Crystal  Symmetry  Theory  Result
NbMn6Ir6  Cmmm  r²SCAN  net magnetic moment 0.02 μB per atom
NaLiFe2F6  Pc  r²SCAN  formation energy -2.62 eV per atom
CsRb2Au2Br  Cmcm  r²SCAN+rVV10  formation energy -0.81 eV per atom
Sc2PtSn2  C2/m  a learned potential, which relaxed it where DFT didn't  volume, as a learned potential alone relaxes it 21.09 Å³ per atom; formation energy, as a learned potential alone relaxes it -0.851 eV per atom; energy above rivals, as a learned potential alone relaxes it 87 meV per atom
lutetium oxide iodide  P4/nmm  HSE06  net magnetic moment 0.00 μB per atom
CaRuRh2B2  Cmmm  r²SCAN  formation energy -0.57 eV per atom
potassium trichlorogermanate  P2_1/m  r²SCAN+rVV10  density 2.62 g/cm³; energy above competing phases -33 meV/atom; cohesive energy 3.33 eV/atom
C2H4O3Se  P-1  r²SCAN+rVV10  density 2.50 g/cm³; cohesive energy 4.04 eV/atom
GdNiZn  P-62m  PBE  volume 18.4 Å³ per atom
MnFeCl4  P-42_1m  r²SCAN+U  net magnetic moment 0.00 μB per atom
Li2MnBr4  Cmmm  r²SCAN+U+rVV10  largest atomic moment 4.56 μB; magnetisation 0.00 T; lead of parallel spins over the best other order -1 meV per magnetic atom
CsK3Se  Pm-3m  PBE  volume 59.0 Å³ per atom
inverse perovskite LiSrH3  Pm-3m  GW (G0W0 from r²SCAN)  calculated band gap 3.94 eV
Ga3PTe3  Cm  HSEsol  net magnetic moment 0.00 μB per atom
Sr3CdBr8  R-3m  vdW-DF3-opt2  formation energy -1.80 eV per atom
ordered Cs0.5Rb0.5F  P4/mmm  HSE06  calculated band gap 8.32 eV